Simulation summary

Crystal; Space group; System; Method; Remark; Surface energy γ [J/m^2]
(11-20)-oriented Ta2MnCo3 surface; R-3m; -; r²SCAN; -; 2.86
disilicon dinitride oxide (Si2ON2); Aea2; (100) surface plane; r²SCAN; -; 2.35
tungsten triboride (WB3); P-6m2; (10-11) surface plane; r²SCAN; -; 3.75
(110)-oriented Pb2Ru2O7 pyrochlore surface; -; -; r²SCAN; perhaps lowered by a distortion; 0.87
(0001)-oriented ZnWN2 surface; R3m; -; r²SCAN; may be polar; 1.69
(210)-oriented LiHfAl2 surface; Fm-3m; -; PBEsol; -; 1.39
(001)-oriented CsNbWO5F2 surface; P21; -; r²SCAN+rVV10; may be polar; 1.17
(023)-oriented HfMo7N12 surface; Cm; -; PBEsol; -; 1.95
(001)-oriented Mg3Zn5Pt4O16 surface; Cmm2; -; r²SCAN; may be polar; 1.63
(21-31)-oriented Mg3Hf5O13 surface; R-3; -; r²SCAN; -; 1.20
(XeF2)(TeF6); R-3; (02-21) surface plane; r²SCAN+rVV10; -; 0.08
Nb4SiC3; P63/mmc; (10-10) surface; r²SCAN; -; 1.99
(110)-oriented TaW2Mo surface; P1; -; r²SCAN; -; 3.59
NbO(AsO4); P4/n; (001) surface plane; r²SCAN; -; 0.40
Zr2GeSeS4; P21/m; (10-2) surface; r²SCAN; -; 0.08
(013)-oriented Zr4Mn3Fe3Co2 surface; Amm2; -; r²SCAN; -; 2.30